Co6FeNi6Ru (No. 38) was studied in r²SCAN, where its density ρ equals 9.286 g/cm3, its average nearest-neighbor distance equals 2.463 Å, its a equals 3.516 Å, its cell length b equals 3.506 Å, its unit-cell edge length c equals 25.03 Å and its average distance between Ru and its 12 nearest neighbours equals 2.557 Å.